Calculated properties

crystal  case  functional  remark  ¹¹⁵In hyperfine tensor average (Axx + Ayy + Azz)/3 [MHz]  principal value of A(¹¹⁵In) with the smallest magnitude [MHz]  principal ¹¹⁵In hyperfine coupling constant of intermediate magnitude [MHz]  largest-magnitude eigenvalue of the In-115 hyperfine matrix [MHz]
InGaZnO₄ (amorphous, quench rate = 3 K/ps)  In atom (neighbours O at 2.07, 2.10, 2.18, 2.20 and 2.21 Å; nearest metal Zn at 2.98 Å; 4.49 Å from the defect) at an O vacancy (charge +1; the missing O was bonded to 1 In, 1 Ga and 2 Zn; nearest metals Ga at 1.8 Å, Zn at 1.9 Å, In at 2.5 Å, Zn at 2.8 Å and Ga at 3.6 Å)  HSE06 on r2SCAN geometries  not checked against measurements; a learned potential made the glass; it may ionize in a larger cell; this method's Ga and In couplings were 30 to 70% too small in two measured radicals; the isotropic part lacks core polarization; this form is never the stable one in HSE06  151  147  147  157